First-principles data

* Hf2SSe3 (Pm), sheet, 2 layers: HSE06@PBE E_vac − E_VBM 6.12 eV
* CdI2 (R-3m), sheet, 1 layer: PBE+D3 E_vac − E_VBM 6.31 eV